DFT results

With r2SCAN+rVV10, we obtain for MgSc₂Te₄ [R3̄m] a calculated minimum direct energy gap of 1.76 eV.

Calculations on Cs₂Na₂BeP₂ [R3̄m] with DFT-r2SCAN yield a calculated minimum direct energy gap of 1.29 eV.